Simulation summary

compound & symmetry & system & experiment & functional & remark & result \\
\hline
BaSr$_{2}$Hf$_{3}$O$_{9}$ & P4/mmm & - & - & mBJ & - & average electron effective mass 0.56 m0 \\
ZnGeN$_{2}$ & Ima2 & - & - & vdW-DF-cx & doubtful: it includes the strain energy of another functional's geometry & formation energy per atom 0.2 eV per atom \\
Si$_{4}$GeSn$_{3}$ & R3m & biaxial ε$_{∥}$ = +1.6%, (0001) plane & - & DFT (PBE) & - & mean atomic volume 27 Å3/atom \\
Cd$_{3}$Al & P4/mmm & - & - & PET-OMAD-S (machine-learned potential) & - & lowest optical-branch frequency at the BZ center (negative for an imaginary mode) 37.86 cm⁻¹ \\
MoSSe & P$\bar{3}$m1 & - & - & GFN1-xTB (tight binding) & doubtful: it relaxed to a cell whose proportions differ from the given one's by over 8% & C$_{33}$ 71.77 GPa; C$_{44}$ 6.31 GPa; Poisson's ratio from the Hill-averaged bulk and shear moduli 0.296 \\
WReTe$_{4}$ & P$\bar{6}$m2 & under 3 GPa pressure & - & r2SCAN+rVV10 & - & mean atomic volume 24 Å3/atom \\
TiVCo$_{2}$ & Pmm2 & biaxial ε$_{∥}$ = -1.2%, (001) plane & - & PET-OMAD-S (machine-learned potential) & - & mean atomic volume 12 Å3/atom \\
B2 PtAl & - & - & PtAl (P213): density = 12.8 g/cm³ (X-ray) & DFT (PBEsol) & - & density 12.81 g cm⁻³; mean nearest-neighbour distance 2.654 angstrom; lattice parameter a 3.065 angstrom; mean Pt-site bond distance (CN = 8) 2.654 angstrom \\
Sr$_{2}$RuNbO$_{6}$ & P4/mmm & - & - & SevenNet-0 (machine-learned potential) & - & formation energy per atom -2.4 eV per atom \\
SrFeNC2 & P4/mmm & - & - & DFT (PBE) & - & net magnetization 0.2 Bohr magnetons per atom \\
CaGeCS & Pmm2 & - & - & DFT (PBEsol) & doubtful: the gap is so narrow that the bands may be inverted & average electron effective mass 0.22 m0 \\
luzonite-type Ga$_{3}$InN$_{4}$ & - & - & - & revPBE & - & modulus of rigidity (Hill average) 79.49 GPa; Young's modulus (Voigt–Reuss–Hill average) 201.6 GPa; C$_{11}$ 206.3 GPa; C$_{12}$ 114.3 GPa; C$_{44}$ 114.6 GPa \\
Cu$_{2}$InScO$_{4}$ & P2/m & - & - & MACE-MPA-0+D3(BJ) (machine-learned potential) & - & formation energy per atom -1.9 eV per atom \\
half-Heusler TaFeSb & - & - & - & DFT (PBE) & - & direction-averaged hole mass m$_{h}$ (harmonic mean) 0.957 m0; modulus of rigidity (Hill average) 90.08 GPa; Young's modulus (Voigt–Reuss–Hill average) 230.8 GPa; C$_{11}$ 326.0 GPa; C$_{12}$ 100.6 GPa \\
Sn$_{2}$GePb & Pmm2 & - & - & SevenNet-0 (machine-learned potential) & - & formation energy per atom 0.1 eV per atom \\
Nb$_{2}$SnMoS$_{8}$ & - & two-dimensional (2D) nanosheet, uniaxial ε = +1.6% along the shortest lattice translation & - & GFN1-xTB (tight binding) & - & calculated band gap E$_{g}$ 0.0 eV \\